Relaxed structures from a DFT study of CH2OH adsorbed on Ir(111) precovered with 2.9 PF3 per nm²

They can include metastable forms and reference structures, such as a clean host or a free molecule. Learned potentials proposed many of the starting structures, and made any amorphous part.

A slab (CF9H3Ir96OP3), relaxed in rev-vdW-DF2 with the first 64 atoms held:
113
Lattice="10.9144 0 0 -5.4572 9.4522 0 0 0 27.5" pbc="T T F"
Ir 1.364 0.788 6
Ir 4.093 0.788 6
Ir 6.822 0.788 6
Ir 9.55 0.788 6
Ir 0 3.151 6
Ir 2.729 3.151 6
Ir 5.457 3.151 6
Ir 8.186 3.151 6
Ir -1.364 5.514 6
Ir 1.364 5.514 6
Ir 4.093 5.514 6
Ir 6.822 5.514 6
Ir -2.729 7.877 6
Ir 0 7.877 6
Ir 2.729 7.877 6
Ir 5.457 7.877 6
Ir 0 0 8.228
Ir 2.729 0 8.228
Ir 5.457 0 8.228
Ir 8.186 0 8.228
Ir -1.364 2.363 8.228
Ir 1.364 2.363 8.228
Ir 4.093 2.363 8.228
Ir 6.822 2.363 8.228
Ir -2.729 4.726 8.228
Ir 0 4.726 8.228
Ir 2.729 4.726 8.228
Ir 5.457 4.726 8.228
Ir -4.093 7.089 8.228
Ir -1.364 7.089 8.228
Ir 1.364 7.089 8.228
Ir 4.093 7.089 8.228
Ir 0 1.575 10.456
Ir 2.729 1.575 10.456
Ir 5.457 1.575 10.456
Ir 8.186 1.575 10.456
Ir -1.364 3.938 10.456
Ir 1.364 3.938 10.456
Ir 4.093 3.938 10.456
Ir 6.822 3.938 10.456
Ir -2.729 6.301 10.456
Ir 0 6.301 10.456
Ir 2.729 6.301 10.456
Ir 5.457 6.301 10.456
Ir -4.093 8.665 10.456
Ir -1.364 8.665 10.456
Ir 1.364 8.665 10.456
Ir 4.093 8.665 10.456
Ir 1.364 0.788 12.684
Ir 4.093 0.788 12.684
Ir 6.822 0.788 12.684
Ir 9.55 0.788 12.684
Ir 0 3.151 12.684
Ir 2.729 3.151 12.684
Ir 5.457 3.151 12.684
Ir 8.186 3.151 12.684
Ir -1.364 5.514 12.684
Ir 1.364 5.514 12.684
Ir 4.093 5.514 12.684
Ir 6.822 5.514 12.684
Ir -2.729 7.877 12.684
Ir 0 7.877 12.684
Ir 2.729 7.877 12.684
Ir 5.457 7.877 12.684
Ir 5.469 0.013 14.896
Ir 8.199 -0.001 14.904
Ir -1.358 2.36 14.899
Ir 1.368 2.372 14.914
Ir 4.102 2.357 14.899
Ir 6.818 2.354 14.912
Ir -2.723 4.73 14.898
Ir 0.01 4.722 14.907
Ir 2.721 4.718 14.911
Ir 5.459 4.721 14.89
Ir -1.373 7.08 14.905
Ir 1.367 7.088 14.891
Ir 4.095 7.101 14.904
Ir 6.823 7.085 14.896
Ir -2.73 9.451 14.906
Ir -5.448 9.436 14.95
Ir -1.327 8.665 17.039
Ir -0.002 1.59 17.072
Ir 2.738 1.563 17.065
Ir 8.212 1.593 17.07
Ir -1.381 3.944 17.069
Ir 4.112 3.953 17.06
Ir 6.837 3.956 17.065
Ir 0.006 6.318 17.07
Ir 2.728 6.305 17.06
Ir 5.45 6.265 17.05
Ir 1.365 8.647 17.06
Ir -4.065 8.66 17.114
Ir -2.728 6.315 17.214
Ir 5.47 1.586 17.307
Ir 1.366 3.941 17.3
Ir 4.092 8.659 17.314
C -3.011 6.837 19.216
O -3.635 8.179 19.287
P 5.405 1.627 19.451
P 1.341 3.953 19.451
P 4.016 8.549 19.462
H -2.935 8.832 19.503
H 7.185 6.159 19.695
H -2.062 6.867 19.767
F 4.639 0.476 20.232
F 1.659 2.626 20.239
F 4.734 2.844 20.194
F 0.017 4.336 20.213
F 2.317 4.907 20.234
F 4.651 7.313 20.202
F 2.621 8.518 20.192
F 10.141 0.236 20.316
F 6.737 1.592 20.286

A slab (CF9H3Ir96OP3), relaxed in rev-vdW-DF2 with the first 64 atoms held:
113
Lattice="10.9144 0 0 -5.4572 9.4522 0 0 0 27.5" pbc="T T F"
Ir 1.364 0.788 6
Ir 4.093 0.788 6
Ir 6.822 0.788 6
Ir 9.55 0.788 6
Ir 0 3.151 6
Ir 2.729 3.151 6
Ir 5.457 3.151 6
Ir 8.186 3.151 6
Ir -1.364 5.514 6
Ir 1.364 5.514 6
Ir 4.093 5.514 6
Ir 6.822 5.514 6
Ir -2.729 7.877 6
Ir 0 7.877 6
Ir 2.729 7.877 6
Ir 5.457 7.877 6
Ir 0 0 8.228
Ir 2.729 0 8.228
Ir 5.457 0 8.228
Ir 8.186 0 8.228
Ir -1.364 2.363 8.228
Ir 1.364 2.363 8.228
Ir 4.093 2.363 8.228
Ir 6.822 2.363 8.228
Ir -2.729 4.726 8.228
Ir 0 4.726 8.228
Ir 2.729 4.726 8.228
Ir 5.457 4.726 8.228
Ir -4.093 7.089 8.228
Ir -1.364 7.089 8.228
Ir 1.364 7.089 8.228
Ir 4.093 7.089 8.228
Ir 0 1.575 10.456
Ir 2.729 1.575 10.456
Ir 5.457 1.575 10.456
Ir 8.186 1.575 10.456
Ir -1.364 3.938 10.456
Ir 1.364 3.938 10.456
Ir 4.093 3.938 10.456
Ir 6.822 3.938 10.456
Ir -2.729 6.301 10.456
Ir 0 6.301 10.456
Ir 2.729 6.301 10.456
Ir 5.457 6.301 10.456
Ir -4.093 8.665 10.456
Ir -1.364 8.665 10.456
Ir 1.364 8.665 10.456
Ir 4.093 8.665 10.456
Ir 1.364 0.788 12.684
Ir 4.093 0.788 12.684
Ir 6.822 0.788 12.684
Ir 9.55 0.788 12.684
Ir 0 3.151 12.684
Ir 2.729 3.151 12.684
Ir 5.457 3.151 12.684
Ir 8.186 3.151 12.684
Ir -1.364 5.514 12.684
Ir 1.364 5.514 12.684
Ir 4.093 5.514 12.684
Ir 6.822 5.514 12.684
Ir -2.729 7.877 12.684
Ir 0 7.877 12.684
Ir 2.729 7.877 12.684
Ir 5.457 7.877 12.684
Ir 2.743 0.001 14.909
Ir -1.347 2.358 14.901
Ir 1.36 2.365 14.945
Ir 4.096 2.363 14.88
Ir 6.823 2.369 14.902
Ir 0.011 4.72 14.915
Ir 2.727 4.72 14.911
Ir 5.466 4.72 14.912
Ir 8.184 4.717 14.912
Ir -4.084 7.079 14.874
Ir -1.357 7.096 14.913
Ir 1.37 7.086 14.885
Ir 4.101 7.091 14.903
Ir -5.449 9.446 14.898
Ir -0.003 9.447 14.914
Ir 2.741 9.448 14.911
Ir 8.181 1.57 17.049
Ir -4.067 8.629 17.045
Ir -0.008 1.556 17.113
Ir 2.76 1.571 17.07
Ir 5.459 1.582 17.066
Ir -1.357 3.938 17.068
Ir 4.105 3.931 17.066
Ir -2.728 6.304 17.063
Ir 0.025 6.301 17.067
Ir 2.743 6.328 17.07
Ir 5.466 6.315 17.067
Ir 1.392 8.654 17.072
Ir 4.111 8.671 17.213
Ir 1.384 3.947 17.31
Ir 6.831 3.941 17.306
Ir -1.343 8.661 17.313
C 4.382 9.183 19.219
O -0.247 0.953 19.3
H 0.666 0.684 19.539
P 6.846 3.916 19.456
P 1.397 4.005 19.457
P -1.381 8.68 19.457
H 3.425 9.451 19.685
H 4.887 8.383 19.777
F 4.972 0.252 20.249
F 7.633 2.784 20.217
F 5.486 3.793 20.24
F 0.048 4.196 20.242
F 2.245 5.092 20.215
F 7.432 5.149 20.24
F -2.745 8.985 20.211
F 1.924 2.743 20.252
F -0.993 7.388 20.265

A slab (CF9H3Ir96OP3), relaxed in rev-vdW-DF2 with the first 64 atoms held:
113
Lattice="10.9144 0 0 -5.4572 9.4522 0 0 0 27.5" pbc="T T F"
Ir 1.364 0.788 6
Ir 4.093 0.788 6
Ir 6.822 0.788 6
Ir 9.55 0.788 6
Ir 0 3.151 6
Ir 2.729 3.151 6
Ir 5.457 3.151 6
Ir 8.186 3.151 6
Ir -1.364 5.514 6
Ir 1.364 5.514 6
Ir 4.093 5.514 6
Ir 6.822 5.514 6
Ir -2.729 7.877 6
Ir 0 7.877 6
Ir 2.729 7.877 6
Ir 5.457 7.877 6
Ir 0 0 8.228
Ir 2.729 0 8.228
Ir 5.457 0 8.228
Ir 8.186 0 8.228
Ir -1.364 2.363 8.228
Ir 1.364 2.363 8.228
Ir 4.093 2.363 8.228
Ir 6.822 2.363 8.228
Ir -2.729 4.726 8.228
Ir 0 4.726 8.228
Ir 2.729 4.726 8.228
Ir 5.457 4.726 8.228
Ir -4.093 7.089 8.228
Ir -1.364 7.089 8.228
Ir 1.364 7.089 8.228
Ir 4.093 7.089 8.228
Ir 0 1.575 10.456
Ir 2.729 1.575 10.456
Ir 5.457 1.575 10.456
Ir 8.186 1.575 10.456
Ir -1.364 3.938 10.456
Ir 1.364 3.938 10.456
Ir 4.093 3.938 10.456
Ir 6.822 3.938 10.456
Ir -2.729 6.301 10.456
Ir 0 6.301 10.456
Ir 2.729 6.301 10.456
Ir 5.457 6.301 10.456
Ir -4.093 8.665 10.456
Ir -1.364 8.665 10.456
Ir 1.364 8.665 10.456
Ir 4.093 8.665 10.456
Ir 1.364 0.788 12.684
Ir 4.093 0.788 12.684
Ir 6.822 0.788 12.684
Ir 9.55 0.788 12.684
Ir 0 3.151 12.684
Ir 2.729 3.151 12.684
Ir 5.457 3.151 12.684
Ir 8.186 3.151 12.684
Ir -1.364 5.514 12.684
Ir 1.364 5.514 12.684
Ir 4.093 5.514 12.684
Ir 6.822 5.514 12.684
Ir -2.729 7.877 12.684
Ir 0 7.877 12.684
Ir 2.729 7.877 12.684
Ir 5.457 7.877 12.684
Ir 5.458 0.013 14.913
Ir 8.189 0.004 14.886
Ir -1.351 2.366 14.941
Ir 1.361 2.362 14.909
Ir 4.107 2.356 14.901
Ir 6.821 2.359 14.906
Ir -2.716 4.717 14.909
Ir -0.006 4.715 14.912
Ir 2.73 4.736 14.912
Ir 5.469 4.728 14.889
Ir -4.091 7.096 14.902
Ir -1.354 7.09 14.893
Ir 1.373 7.079 14.91
Ir 4.086 7.076 14.898
Ir -2.735 9.447 14.902
Ir 5.46 9.44 14.898
Ir 2.751 1.589 17.048
Ir 4.074 8.659 17.045
Ir 8.199 1.549 17.064
Ir 0.03 1.55 17.118
Ir 1.391 3.927 17.063
Ir 4.12 3.938 17.064
Ir 6.818 3.957 17.065
Ir -2.726 6.326 17.067
Ir -0.008 6.316 17.066
Ir 5.487 6.299 17.063
Ir -1.358 8.65 17.069
Ir 1.379 8.66 17.066
Ir -4.079 8.671 17.201
Ir 5.478 1.573 17.307
Ir -1.355 3.953 17.304
Ir 2.745 6.294 17.301
C -4.34 9.181 19.209
O 0.275 0.943 19.295
P 2.755 6.331 19.45
H 10.275 0.66 19.51
P 5.495 1.586 19.456
P -1.38 3.974 19.452
H 2.07 0.007 19.674
H -4.834 8.374 19.765
F 6.472 0.624 20.231
F 8.986 2.706 20.226
F 5.849 2.913 20.226
F -0.031 4.125 20.248
F -2.21 5.062 20.228
F 1.452 6.739 20.232
F 3.752 7.3 20.207
F 4.181 1.229 20.251
F 3.094 5.022 20.253

A slab (CF9H3Ir96OP3), relaxed in rev-vdW-DF2 with the first 64 atoms held:
113
Lattice="10.9144 0 0 -5.4572 9.4522 0 0 0 27.5" pbc="T T F"
Ir 1.364 0.788 6
Ir 4.093 0.788 6
Ir 6.822 0.788 6
Ir 9.55 0.788 6
Ir 0 3.151 6
Ir 2.729 3.151 6
Ir 5.457 3.151 6
Ir 8.186 3.151 6
Ir -1.364 5.514 6
Ir 1.364 5.514 6
Ir 4.093 5.514 6
Ir 6.822 5.514 6
Ir -2.729 7.877 6
Ir 0 7.877 6
Ir 2.729 7.877 6
Ir 5.457 7.877 6
Ir 0 0 8.228
Ir 2.729 0 8.228
Ir 5.457 0 8.228
Ir 8.186 0 8.228
Ir -1.364 2.363 8.228
Ir 1.364 2.363 8.228
Ir 4.093 2.363 8.228
Ir 6.822 2.363 8.228
Ir -2.729 4.726 8.228
Ir 0 4.726 8.228
Ir 2.729 4.726 8.228
Ir 5.457 4.726 8.228
Ir -4.093 7.089 8.228
Ir -1.364 7.089 8.228
Ir 1.364 7.089 8.228
Ir 4.093 7.089 8.228
Ir 0 1.575 10.456
Ir 2.729 1.575 10.456
Ir 5.457 1.575 10.456
Ir 8.186 1.575 10.456
Ir -1.364 3.938 10.456
Ir 1.364 3.938 10.456
Ir 4.093 3.938 10.456
Ir 6.822 3.938 10.456
Ir -2.729 6.301 10.456
Ir 0 6.301 10.456
Ir 2.729 6.301 10.456
Ir 5.457 6.301 10.456
Ir -4.093 8.665 10.456
Ir -1.364 8.665 10.456
Ir 1.364 8.665 10.456
Ir 4.093 8.665 10.456
Ir 1.364 0.788 12.684
Ir 4.093 0.788 12.684
Ir 6.822 0.788 12.684
Ir 9.55 0.788 12.684
Ir 0 3.151 12.684
Ir 2.729 3.151 12.684
Ir 5.457 3.151 12.684
Ir 8.186 3.151 12.684
Ir -1.364 5.514 12.684
Ir 1.364 5.514 12.684
Ir 4.093 5.514 12.684
Ir 6.822 5.514 12.684
Ir -2.729 7.877 12.684
Ir 0 7.877 12.684
Ir 2.729 7.877 12.684
Ir 5.457 7.877 12.684
Ir 8.18 -0.001 14.908
Ir -1.349 2.364 14.945
Ir 1.359 2.357 14.902
Ir 4.101 2.37 14.901
Ir 6.832 2.364 14.881
Ir -2.72 4.723 14.914
Ir -0.004 4.719 14.916
Ir 2.738 4.719 14.91
Ir 5.456 4.719 14.912
Ir -4.089 7.091 14.901
Ir -1.356 7.086 14.885
Ir 1.366 7.097 14.915
Ir 4.097 7.082 14.874
Ir -2.733 9.447 14.91
Ir 0.01 9.449 14.913
Ir 5.456 9.447 14.898
Ir 2.755 1.579 17.049
Ir 4.096 8.632 17.044
Ir 0.027 1.549 17.115
Ir 5.476 1.579 17.063
Ir 8.175 1.576 17.071
Ir 1.388 3.936 17.065
Ir 6.839 3.931 17.067
Ir -2.727 6.325 17.067
Ir -0.004 6.307 17.068
Ir 2.748 6.298 17.064
Ir 5.466 6.321 17.069
Ir -1.362 8.654 17.073
Ir -4.08 8.668 17.213
Ir -1.353 3.949 17.312
Ir 4.114 3.942 17.308
Ir 1.374 8.661 17.312
C -4.338 9.197 19.216
O 0.276 0.958 19.294
H 10.281 0.68 19.535
P 4.104 3.917 19.458
P -1.361 4.007 19.458
P 1.413 8.681 19.456
H 2.076 0.03 19.673
H -4.829 8.395 19.783
F 3.309 2.792 20.22
F 5.465 3.782 20.236
F -0.008 4.192 20.238
F -2.199 5.1 20.219
F 3.532 5.155 20.245
F 2.773 9.011 20.208
F 5.958 0.237 20.25
F 9.023 2.748 20.256
F 1.051 7.382 20.264

A slab (CF9H3Ir96OP3), relaxed in rev-vdW-DF2 with the first 64 atoms held:
113
Lattice="10.9144 0 0 -5.4572 9.4522 0 0 0 27.5" pbc="T T F"
Ir 1.364 0.788 6
Ir 4.093 0.788 6
Ir 6.822 0.788 6
Ir 9.55 0.788 6
Ir 0 3.151 6
Ir 2.729 3.151 6
Ir 5.457 3.151 6
Ir 8.186 3.151 6
Ir -1.364 5.514 6
Ir 1.364 5.514 6
Ir 4.093 5.514 6
Ir 6.822 5.514 6
Ir -2.729 7.877 6
Ir 0 7.877 6
Ir 2.729 7.877 6
Ir 5.457 7.877 6
Ir 0 0 8.228
Ir 2.729 0 8.228
Ir 5.457 0 8.228
Ir 8.186 0 8.228
Ir -1.364 2.363 8.228
Ir 1.364 2.363 8.228
Ir 4.093 2.363 8.228
Ir 6.822 2.363 8.228
Ir -2.729 4.726 8.228
Ir 0 4.726 8.228
Ir 2.729 4.726 8.228
Ir 5.457 4.726 8.228
Ir -4.093 7.089 8.228
Ir -1.364 7.089 8.228
Ir 1.364 7.089 8.228
Ir 4.093 7.089 8.228
Ir 0 1.575 10.456
Ir 2.729 1.575 10.456
Ir 5.457 1.575 10.456
Ir 8.186 1.575 10.456
Ir -1.364 3.938 10.456
Ir 1.364 3.938 10.456
Ir 4.093 3.938 10.456
Ir 6.822 3.938 10.456
Ir -2.729 6.301 10.456
Ir 0 6.301 10.456
Ir 2.729 6.301 10.456
Ir 5.457 6.301 10.456
Ir -4.093 8.665 10.456
Ir -1.364 8.665 10.456
Ir 1.364 8.665 10.456
Ir 4.093 8.665 10.456
Ir 1.364 0.788 12.684
Ir 4.093 0.788 12.684
Ir 6.822 0.788 12.684
Ir 9.55 0.788 12.684
Ir 0 3.151 12.684
Ir 2.729 3.151 12.684
Ir 5.457 3.151 12.684
Ir 8.186 3.151 12.684
Ir -1.364 5.514 12.684
Ir 1.364 5.514 12.684
Ir 4.093 5.514 12.684
Ir 6.822 5.514 12.684
Ir -2.729 7.877 12.684
Ir 0 7.877 12.684
Ir 2.729 7.877 12.684
Ir 5.457 7.877 12.684
Ir 0.007 0.005 14.91
Ir 5.453 0.006 14.946
Ir -1.348 2.356 14.901
Ir 1.36 2.353 14.909
Ir 4.099 2.354 14.904
Ir 6.832 2.364 14.899
Ir 0.002 4.725 14.889
Ir 2.728 4.737 14.899
Ir 5.467 4.716 14.899
Ir 8.186 4.715 14.901
Ir -4.09 7.087 14.896
Ir -1.358 7.098 14.908
Ir 1.37 7.085 14.906
Ir 4.086 7.076 14.912
Ir -2.715 9.445 14.908
Ir 2.732 9.443 14.891
Ir 8.207 1.546 17.049
Ir 4.081 3.934 17.044
Ir 2.74 1.584 17.065
Ir 5.474 1.583 17.11
Ir -1.365 3.947 17.065
Ir 1.36 3.94 17.059
Ir -2.739 6.271 17.065
Ir -0.006 6.272 17.067
Ir 5.483 6.295 17.071
Ir -4.09 8.633 17.067
Ir 1.394 8.667 17.068
Ir 4.1 8.655 17.065
Ir 6.813 3.925 17.211
Ir 0.009 1.571 17.301
Ir 2.733 6.296 17.313
Ir -1.368 8.643 17.312
C 6.565 3.403 19.218
O 5.713 2.199 19.304
P 0.035 1.552 19.451
H 4.799 2.491 19.512
P 2.753 6.251 19.46
P -1.377 8.602 19.459
H 7.522 3.111 19.663
H 6.089 4.211 19.788
F 0.389 0.223 20.215
F 3.519 0.403 20.247
F 1.016 2.511 20.225
F 3.757 5.283 20.209
F 1.456 5.836 20.247
F -2.185 7.495 20.23
F -0.02 8.464 20.245
F 9.638 1.908 20.252
F 3.092 7.558 20.265

A slab (F9Ir96P3), relaxed in rev-vdW-DF2 with the first 64 atoms held:
108
Lattice="10.9144 0 0 -5.4572 9.4522 0 0 0 27.5" pbc="T T F"
Ir 1.364 0.788 6
Ir 4.093 0.788 6
Ir 6.822 0.788 6
Ir 9.55 0.788 6
Ir 0 3.151 6
Ir 2.729 3.151 6
Ir 5.457 3.151 6
Ir 8.186 3.151 6
Ir -1.364 5.514 6
Ir 1.364 5.514 6
Ir 4.093 5.514 6
Ir 6.822 5.514 6
Ir -2.729 7.877 6
Ir 0 7.877 6
Ir 2.729 7.877 6
Ir 5.457 7.877 6
Ir 0 0 8.228
Ir 2.729 0 8.228
Ir 5.457 0 8.228
Ir 8.186 0 8.228
Ir -1.364 2.363 8.228
Ir 1.364 2.363 8.228
Ir 4.093 2.363 8.228
Ir 6.822 2.363 8.228
Ir -2.729 4.726 8.228
Ir 0 4.726 8.228
Ir 2.729 4.726 8.228
Ir 5.457 4.726 8.228
Ir -4.093 7.089 8.228
Ir -1.364 7.089 8.228
Ir 1.364 7.089 8.228
Ir 4.093 7.089 8.228
Ir 0 1.575 10.456
Ir 2.729 1.575 10.456
Ir 5.457 1.575 10.456
Ir 8.186 1.575 10.456
Ir -1.364 3.938 10.456
Ir 1.364 3.938 10.456
Ir 4.093 3.938 10.456
Ir 6.822 3.938 10.456
Ir -2.729 6.301 10.456
Ir 0 6.301 10.456
Ir 2.729 6.301 10.456
Ir 5.457 6.301 10.456
Ir -4.093 8.665 10.456
Ir -1.364 8.665 10.456
Ir 1.364 8.665 10.456
Ir 4.093 8.665 10.456
Ir 1.364 0.788 12.684
Ir 4.093 0.788 12.684
Ir 6.822 0.788 12.684
Ir 9.55 0.788 12.684
Ir 0 3.151 12.684
Ir 2.729 3.151 12.684
Ir 5.457 3.151 12.684
Ir 8.186 3.151 12.684
Ir -1.364 5.514 12.684
Ir 1.364 5.514 12.684
Ir 4.093 5.514 12.684
Ir 6.822 5.514 12.684
Ir -2.729 7.877 12.684
Ir 0 7.877 12.684
Ir 2.729 7.877 12.684
Ir 5.457 7.877 12.684
Ir 2.742 0.004 14.897
Ir 10.909 0.003 14.899
Ir -1.362 2.372 14.913
Ir 1.369 2.369 14.887
Ir 4.101 2.375 14.914
Ir 6.828 2.36 14.887
Ir -2.718 4.714 14.912
Ir -0.002 4.72 14.916
Ir 2.738 4.721 14.916
Ir 5.452 4.714 14.914
Ir -1.351 7.082 14.888
Ir 1.369 7.094 14.916
Ir 4.091 7.082 14.887
Ir 6.825 7.076 14.896
Ir 0.015 9.449 14.913
Ir 2.721 9.446 14.912
Ir 0.027 1.547 17.073
Ir 2.722 1.554 17.069
Ir 5.474 1.571 17.069
Ir 8.188 1.571 17.071
Ir 1.382 3.921 17.068
Ir 6.84 3.925 17.069
Ir -2.727 6.317 17.068
Ir -0.004 6.301 17.068
Ir 2.749 6.3 17.068
Ir 5.472 6.317 17.074
Ir -4.077 8.655 17.075
Ir -1.375 8.655 17.073
Ir 4.133 8.656 17.069
Ir -1.349 3.929 17.304
Ir 4.109 3.931 17.304
Ir 1.377 8.657 17.303
P -1.343 3.928 19.458
P 4.11 3.933 19.458
P 1.377 8.653 19.458
F 6.104 0.361 20.228
F 3.433 2.744 20.228
F 8.918 2.721 20.225
F 5.483 3.94 20.223
F 0.031 3.959 20.222
F -2.054 5.095 20.232
F 3.421 5.118 20.227
F 0.735 7.439 20.223
F 2.745 8.703 20.227
